First-principles data

* ZrTiO2 (space group P321): rSCAN (remark: doubtful: it includes the strain energy of another functional's geometry) enthalpy of mixing ΔH_mix from the P-62m end members TiO and ZrO 38.32 meV per atom